When a neutral S interstitial in Cu5Si2S7 in C2 (28-atom cell, from the pure elements) is calculated with r2SCAN meta-GGA, the defect formation energy is 2.2 eV.
We ran SCAN+rVV10 on CuSiO$_{3}$ in Pmma (remark: not the ground state) and found that its calculated energy separation between the highest filled and lowest empty states is 1.689 eV.
We ran DFT (PBEsol) on LaYSeS in R3m (remark: without LO-TO splitting) and found that its maximum zone-center phonon frequency (no LO-TO splitting) is 296 cm⁻¹.
When a substitutional P impurity at the Te site (PTe) (8-fold site) in Ni$_{6}$GeTe$_{2}$ in I4mm (on 1 of 8 sublattice sites) is calculated with EV93, the electronic density of states near the Fermi level (within about 0.4 eV) is 0.622 states/eV per atom.
We ran r2SCAN meta-GGA on Zr substituting for V in VRh3 in Pm-3m (1 in 8) and found that its energy of substitution is -1.2 eV.
We ran DFT (PBEsol) on Cs2Cd2SnTe4 in C2/m and found that its lowest ω$_{opt}$(Γ) (< 0 if imaginary) is 35.34 cm⁻¹.
We ran DFT-LDA on TiCu$_{2}$ in Fd$\bar{3}$m and found that its electronic density of states near the Fermi level (within about 0.4 eV) is 1.246 states/eV per atom, its spin polarization near E$_{F}$ is 30.04 % and its highest spin moment of any atom is 1.031 μB.
When a (010) slab of Lu$_{2}$S$_{2}$Te in Immm (7.8 Å thick film) is calculated with HISS, the calculated E$_{g}$ is 3.1 eV.
We ran RPA@r2SCAN on CsKLiAlH$_{6}$ in F$\bar{4}$3m (remark: doubtful: it includes the strain energy of another functional's geometry) and found that its E$_{form}$ is -0.3 eV atom⁻¹.
We ran SOGGA11 on PtSTe in C2/m and found that its electronic density of states near the Fermi level (within about 0.4 eV) is 0.331 states/eV per atom.
When a neutral F vacancy (VF) (site 2 of 3) in Mn$_{3}$ZnF$_{8}$ in C222 (calculated in a cell of 36 atoms) is calculated with DFT (PBEsol) (remark: not the ground state), the calculated energy separation between the highest filled and lowest empty states is 0.396 eV.
When Hf$_{2}$TaMoSi$_{2}$ in Pmc2$_{1}$ is calculated with DFT (PBEsol), the lowest ω$_{opt}$(Γ) (< 0 if imaginary) is 92.42 cm⁻¹.